Calculated properties

Within DFT (r2SCAN), a zirconium-for-tantalum substitution (Zr(Ta)) in C15 TaV2 (substitution level 1/8) is found to have a density of states within about 0.4 eV of the Fermi level of 1.404 states/eV per atom. Zr2Si in I4/mcm was studied in optB88-vdW, where its density of states within about 0.4 eV of the Fermi level equals 0.617 states/eV per atom.